DFT results

Compound, System, Functional, Mean length of the stretching bonds [Å]
α-cristobalite SiO2(101) with a single-silanol density of 4.9 nm⁻², "band of the O-H stretch of hydrogen-bonded OH bonded to Si (mixed with the O-H stretch of hydrogen-bonded OH bonded to Ge; the lower in wavenumber of 2 such; one mode per cell) at the reacting site before the step Ge-O-H* + HfCl4 → Ge-O-HfCl3* + HCl (earlier: GeCl4 binds at O-H and loses Cl as HCl, then H2O replaces the grafted group's Cl with OH, releasing HCl (three times)), 1.6 nm² cell", DFT (PBEsol), 1.006